Simulation summary

## 4H-SiC [P63mc], interstitial Rh, 4H polytype, charge +1, spin 1, about C3v symmetry, nucleus: Si with 4 C at 1.88 to 1.89 Å, 3.78 Å from the atom with the most spin, mean of 3 alike
r2SCAN on HSE06 geometries results
remark: the ground state is unsure
spin-up minus spin-down electron count in the atom's Voronoi cell: 0.019 electrons

## A-type lanthanum oxide, complex formed by a missing O atom and a Hf atom occupying a La lattice site, charge -2, spin 3/2, on the O site with 4 La at a mean 2.39 Å, about C3v symmetry, nucleus: La with 7 O at 2.39 to 2.79 Å, 3.87 Å from the atom with the most spin, mean of 3 alike
r2SCAN on HSE06 geometries results
remark: the ground state is unsure
spin-up minus spin-down electron count in the atom's Voronoi cell: 0.035 electrons

## baddeleyite-type hafnium oxide, Se atom occupying an O lattice site, charge -1, spin 1/2, on the O site with 3 Hf at a mean 2.08 Å, about C1 symmetry, nucleus: Hf with 7 O at 2.05 to 2.27 Å, 5.53 Å from the atom with the most spin
HSE06 results
spin-up minus spin-down electron count in the atom's Voronoi cell: 0.006 electrons
d-projected spin magnetization within the atom's PAW sphere: 0.005 electrons